Simulation summary

Within r²SCAN+rVV10, the reaction Ga(CH3)3(g) → Ga(CH3)2* + CH3* (dissociative adsorption; Ga(CH3)2 goes to the P atom and CH3 to the Ga atom) at two bonded surface atoms (bare Ga and bare P) on clean In0.5Ga0.5P(110) (1.36 nm² cell) (remark: this method missed its lab check on barriers; a lower path may exist; no saddle was found; one random arrangement of the alloy) is found to have an activation barrier (from the start of the path) of 0.00 eV.

The etch step (*O)2SiF2 + CF4(g) → (*O)SiF3 + *OCF3 (CF4 breaking the Si-O back bond) on geminal-silanol-terminated α-quartz SiO₂(0001) (9.7 OH nm⁻²) (1.44 nm² cell) was studied in HSE06-D3(BJ)//r²SCAN+rVV10 with a ωB97M-V cluster correction (remark: r2SCAN+rVV10 missed its lab check on barriers; a lower path may exist), where its activation barrier (from the adsorbed state) equals 4.55 eV, its transition-state energy (relative to the separated reactants) equals 4.42 eV, its reverse barrier equals 2.42 eV and its overall barrier (largest rise from any state to a later one) equals 4.55 eV.

The etch step (*C)3SiF + H(g) → (*C)2SiHF + *C• (H• breaking the Si-C back bond, from the Si side) on 4H-SiC(0001), with one F on each top Si atom (0.98 nm² cell) was studied in r²SCAN+rVV10 (remark: this method missed its lab check on barriers; a higher saddle may lie on the way; a lower path may exist; on the hexagonally stacked one of this polytype's two terraces; semilocal DFT tends to lower or remove radicals' barriers), where its activation barrier (from the adsorbed state) equals 0.94 eV, its transition-state energy (relative to the separated reactants) equals 0.90 eV, its reverse barrier equals 0.11 eV and its overall barrier (largest rise from any state to a later one) equals 0.94 eV.

Within rev-vdW-DF2//r²SCAN+rVV10, the reaction N-H* + SiMe3(NMe2) → N-SiMe3* + HNMe2 (first ligand exchange) on Si(100)-(2×1), with one NH2 and one H on each dimer, and every NH2 on the same side of the row (1.18 nm² cell) (remark: r2SCAN+rVV10 missed its lab check on barriers) is found to have an activation barrier (from the adsorbed state) of 1.19 eV, a transition-state energy (relative to the separated reactants) of 0.70 eV, a reverse barrier (from the adsorbed products) of 1.40 eV and an overall barrier (largest rise from any state to a later one, desorption included) of 1.19 eV.

Within rev-vdW-DF2//r²SCAN+rVV10, the reaction Mo(PhEt)2 → C16H19Mo* + H* (by C-H scission, on the surface's metal atoms; Mo(PhEt)2 = bis(ethylbenzene)molybdenum) at a full inhibitor layer of aniline (bound by aniline → C6H6N* + ½ H2; 4.5 per nm²), less one molecule per cell, on bare TiN(100) (1.78 nm² cell) (remark: not checked against measurements; other bonds change too) is found to have an activation barrier (from the adsorbed state) of 1.77 eV.

Within HSE06-D3(BJ)//r²SCAN+rVV10, the etch step (*Ge)(*GeH)2GeF + H2O(g) → (*Ge)(*GeH)GeF(OH) + *GeH2 (H2O breaking the Ge-Ge chain bond) on Ge(110), with one H on each top Ge atom (1.36 nm² cell) (remark: r2SCAN+rVV10 missed its lab check on barriers) is found to have an activation barrier (from the adsorbed state) of 2.07 eV, a transition-state energy (relative to the separated reactants) of 1.79 eV and a reverse barrier of 0.96 eV.

The reaction C11H19O2* + H2O → Hthd + OH* at a full inhibitor layer of 2,2,6,6-tetramethyl-3,5-heptanedione (enol) (bound by Hthd → C11H19O2* + ½ H2; 1.3 per nm²) on bare W(110) surface (1.48 nm² cell) was studied in optB88-vdW//r²SCAN+rVV10 (remark: r2SCAN+rVV10 missed its lab check on layers' densities and losses; a higher saddle may lie on the way), where its activation barrier (from the adsorbed state) equals 0.59 eV and its transition-state energy (relative to the separated reactants) equals 0.02 eV.

Within r²SCAN+rVV10, the etch step CHF3(g) → CHF2 (on 2 Co) + F (on 3 Co) (CHF3 breaking its C-F bond) on bare Co(0001) surface (0.84 nm² cell) (remark: not checked against measurements) is found to have an activation barrier (from the adsorbed state) of 1.35 eV, a transition-state energy (relative to the separated reactants) of 1.11 eV, a reverse barrier of 1.85 eV and an overall barrier (largest rise from any state to a later one) of 1.35 eV.

Within rev-vdW-DF2//r²SCAN+rVV10, the reaction Al (adatom) + Ga (top layer) → Al (top layer) + Ga (adatom) (an adatom's exchange into the top layer) on clean GaN (112̄0) (1.14 nm² cell) (remark: not checked against measurements; its electronic state is in doubt) is found to have an activation barrier of 1.21 eV and a reverse barrier of 2.93 eV.

The reaction O-H* + MoO2Cl2 → O-MoO2Cl* + HCl (first ligand exchange) on hydroxylated bixbyite Y2O3(111), with 3.1 bridging OH per nm² (1.94 nm² cell) was studied in HSE06-D3(BJ)//r²SCAN+rVV10 (remark: r2SCAN+rVV10 missed its lab check on barriers; a higher saddle may lie on the way; a lower path may exist), where its activation barrier (from the adsorbed state) equals 1.82 eV, its transition-state energy (relative to the separated reactants) equals -1.29 eV and its reverse barrier (from the adsorbed products) equals 0.50 eV.

Within optB88-vdW//r²SCAN+rVV10, the reaction Ru(cymene)(chd) → Ru(cymene)* + chd (Ru(cymene)(chd) = (1,3-cyclohexadiene)(p-cymene)ruthenium) on amorphous TiO2 with 4.1 OH per nm² (1.46 nm² cell) (remark: r2SCAN+rVV10 missed its lab check on barriers; a higher saddle may lie on the way; a lower path may exist; a spin crossing wasn't calculated; one patch of a glass that a learned potential made; the saddle covers only part of the step) is found to have an activation barrier (from the adsorbed state) of 1.72 eV and a transition-state energy (relative to the separated reactants) of 0.16 eV.

The reaction N-H* + Mo(cht)(CO)3 → N-Mo(CO)3(cht·H)* (Mo(cht)(CO)3 = tricarbonyl(cycloheptatriene)molybdenum) on NH₂/NH-terminated amorphous Si₃N₄ (4.3 NH₂/nm², 4.3 NH/nm²) (1.16 nm² cell) was studied in rev-vdW-DF2//r²SCAN+rVV10 (remark: r2SCAN+rVV10 missed its lab check on barriers; a higher saddle may lie on the way; a lower path may exist; its edge-sharing tetrahedra may be unusually reactive; one patch of a glass that a learned potential made; the slab has a lower form), where its activation barrier (from the adsorbed state) equals 1.71 eV and its transition-state energy (relative to the separated reactants) equals 0.93 eV.

Within rev-vdW-DF2//r²SCAN+rVV10, the etch step CF4(g) → CF3 (on 1 Pd) + F (on 3 Pd) (CF4 breaking its C-F bond) on bare Pd(111) (1.05 nm² cell) (remark: not checked against measurements; its electronic state is in doubt) is found to have an activation barrier (from the adsorbed state) of 2.29 eV, a transition-state energy (relative to the separated reactants) of 2.15 eV, a reverse barrier of 1.79 eV and an overall barrier (largest rise from any state to a later one) of 2.29 eV.

The etch step (*GeH)(*Si)2SiF + HF(g) → (*Si)2SiF2 + *GeH2 (HF breaking the Si-Ge dimer bond) on Si₀.₅Ge₀.₅(100)-(2×1):H (one H per dimer atom) (at the Si that starts bonded to F at 1.62, Si at 2.35, Si at 2.36 and Ge at 2.46 Å, whose 2.46 Å bond breaks, 1.22 nm² cell) was studied in rev-vdW-DF2//r²SCAN+rVV10 (remark: r2SCAN+rVV10 missed its lab check on barriers; one random arrangement of the alloy), where its activation barrier (from the adsorbed state) equals 1.28 eV, its transition-state energy (relative to the separated reactants) equals 0.93 eV and its reverse barrier equals 2.28 eV.

Within HSE06-D3(BJ)//r²SCAN+rVV10, the reaction SiPh(OMe)3 → SiPh(OMe)2* + OMe* (SiPh(OMe)3 = trimethoxy(phenyl)silane) on amorphous Al₂O₃ with 7.2×10¹⁴ OH/cm² (2.22 nm² cell) (remark: r2SCAN+rVV10 missed its lab check on barriers; one patch of a glass that a learned potential made; the slab has a lower form) is found to have an activation barrier (from the adsorbed state) of 1.16 eV and a transition-state energy (relative to the separated reactants) of -0.54 eV.

Within HSE06-D3(BJ)//r²SCAN+rVV10, the ligand transfer F* + Al(CH3)3 → CH3* + AlF(CH3)2, which hands CH3 to a top Al atom (originally bonded to 5 F) on five-coordinate site of α-AlF₃(011̄2) (1.92 nm² cell) (remark: r2SCAN+rVV10 missed its lab check on barriers; a lower path may exist; no saddle was found) is found to have an activation barrier (from the adsorbed state) of 2.55 eV.

The etch step *NH + HBr(g) → Br (on 1 Al) + *NH-H (HBr splitting its H-Br bond) on (101̄0) face of AlN with one F adsorbed on each topmost Al site and one H on each topmost N site (0.93 nm² cell) was studied in r²SCAN+rVV10 (remark: not checked against measurements), where its activation barrier (from the adsorbed state) equals 2.26 eV, its transition-state energy (relative to the separated reactants) equals 1.83 eV, its reverse barrier equals 0.19 eV and its overall barrier (largest rise from any state to a later one) equals 2.26 eV.

Within RPBE//r²SCAN+rVV10, the ligand transfer F* + GeCl4 → Cl* + GeFCl3, which hands Cl to a top Zn atom (originally bonded to 4 F and 1 O) on fluorinated wurtzite ZnO(101̄0) with 11.9 F/nm² (1.34 nm² cell) (remark: r2SCAN+rVV10 missed its lab check on barriers; the surface is metastable, as it has a lower form) is found to have an activation barrier (from the adsorbed state) of 0.62 eV, a transition-state energy (relative to the separated reactants) of 1.04 eV, a reverse barrier (from the adsorbed products) of 1.05 eV and an overall barrier (largest rise from any state to a later one, desorption included) of 1.04 eV.

Within rev-vdW-DF2//r²SCAN+rVV10, the reaction Ru(tmm)(CO)3 → C7H5O3Ru* + H* (by C-H scission, and then H2O leaves to the gas, taking the surface's OH with it; Ru(tmm)(CO)3 = tricarbonyl(trimethylenemethane)ruthenium) on wz-CoO(0001) with 5.7 bridging OH nm⁻², as a model of the native oxide on cobalt (1.40 nm² cell) (remark: r2SCAN+rVV10 missed its lab check on barriers; a lower path may exist; this method nearly closes the oxide's gap) is found to have an activation barrier (from the adsorbed state) of 0.77 eV and a transition-state energy (relative to the separated reactants) of 0.33 eV.

Within r²SCAN+rVV10, the etch step *AlH2 + *H → AlH3(g) (the Al is an adatom, and takes H from the terrace) on Al(111) bearing 3.6 terrace H per nm² (1.10 nm² cell) (remark: not checked against measurements; a higher saddle may lie on the way; the saddle may be that of another motion) is found to have an activation barrier of 0.03 eV, a reverse barrier (from the adsorbed products) of 0.50 eV and an overall barrier (largest rise from any state to a later one, desorption included) of 1.36 eV.

Within RPBE//r²SCAN+rVV10, the reaction MoF6 → MoF5* + F* on bare cubic TaN(100), distorted (1.54 nm² cell) (remark: r2SCAN+rVV10 missed its lab check on barriers; a lower path may exist; a structure isn't fully relaxed; its electronic state is in doubt; the ideal slab's distortion is peculiar to this cell) is found to have an activation barrier (from the adsorbed state) of 0.16 eV and a transition-state energy (relative to the separated reactants) of -3.04 eV.

Within r²SCAN+rVV10, the ligand transfer F* + Zn(C2H5)2 → C2H5* + ZnF(C2H5), which hands C2H5 to a top Ga atom (originally bonded to 3 F and 2 O) on fluorinated β-Ga2O3(010), with 11.6 F per nm² (1.37 nm² cell) (remark: this method missed its lab check on barriers; no saddle was found; the barrier from the intact adsorbed state is unknown; the surface is metastable, as it has a lower form) is found to have an activation barrier (from the start of the path) of 0.00 eV.

The reaction H* + H* → H2(g) (recombinative desorption) at neighbouring atoms of two dimers in one row (Si-H and Si-H) on Si₀.₂₅Ge₀.₇₅(001)-(2×1) at the Si in-plane lattice parameter (ε = −3.0%), otherwise clean (2.36 nm² cell) was studied in HSE06-D3(BJ)//r²SCAN+rVV10 (remark: r2SCAN+rVV10 missed its lab check on barriers; a state with two lone dangling bonds may have a lower, spin-polarized form; one random arrangement of the alloy), where its activation barrier equals 1.92 eV and its reverse barrier (from the adsorbed products) equals 0.35 eV.

The reaction Si-CH3 + H2O → Si-OH + CH4 of one molecule with one Si-CH3 bond in organosilicate glass (SiCOH) with one methyl group to three Si (modelled as Si30C10O55H30) (at the bond with the lowest transition state found) was studied in PBE0-D3(BJ) on r²SCAN+rVV10 geometries (remark: barely checked against measurements; the glass is a bond-switching model; probably about 0.2 eV too low, to judge by coupled cluster on molecules), where its activation barrier (from the molecule's lowest state beside the bond) equals 1.85 eV.

The reaction C6H6N* + H2 → aniline + H* at a full inhibitor layer of aniline (bound by aniline → C6H6N* + ½ H2; 2.6 per nm²) on bare Mo(110) surface (1.54 nm² cell) was studied in optB88-vdW//r²SCAN+rVV10 (remark: r2SCAN+rVV10 missed its lab check on layers' densities and losses; a higher saddle may lie on the way), where its activation barrier (from the adsorbed state) equals 1.31 eV and its transition-state energy (relative to the separated reactants) equals 1.23 eV.

The ligand transfer Cl* + BBr3 → Br* + BClBr2, which hands Br to a top Hf atom (originally bonded to 4 O and 3 Cl) on m-HfO₂(1̄11) chlorinated to 9.2 Cl per nm² (1.31 nm² cell) was studied in ωB97M-V//r²SCAN+rVV10 (remark: r2SCAN+rVV10 missed its lab check on barriers; a lower path may exist; includes the strain of a crowded layer), where its activation barrier (from the adsorbed state) equals 1.66 eV, its transition-state energy (relative to the separated reactants) equals 1.20 eV and its overall barrier (largest rise from any state to a later one, desorption included) equals 1.66 eV.

Within rev-vdW-DF2//r²SCAN+rVV10, the reaction Al (adatom) + Si (top layer) → Al (top layer) + Si (adatom) (an adatom's exchange into the top layer) on clean (2×1)-reconstructed Si₀.₅Ge₀.₅(001) under −2.0% epitaxial strain, matched to Si (2.36 nm² cell) (remark: not checked against measurements; one random arrangement of the alloy) is found to have an activation barrier of 1.10 eV and a reverse barrier (from an intermediate) of 0.58 eV.